Simulation summary

compound	system	functional	remark	result
chalcopyrite CuInTe2	rhodium-on-indium substitution, 1 in 8	r2SCAN	doubtful: the k-mesh, or the interpolation on it, may be too coarse	length of lattice vector a 6.234 Å; length of lattice vector c 12.18 Å
Fe2Pt2Ni5	(100) film, about 12 Å thick (on the ordered crystal's own axes)	HISS	-	magnetic moment 1.29 μ_B/atom